DD-PBE0 on HSE06 geometries gives Ni$_{\mathrm{Ti}}$ in anatase (titanium(IV) oxide) (charge -2, spin 1, about D2d symmetry, nucleus: Ti with 6 O at 1.83 to 2.00 Å, 3.74 Å from the atom with the most spin, mean of 4 alike) (remark: not checked against measurements) an e²qQ/h of ⁴⁷Ti of -22.1 MHz.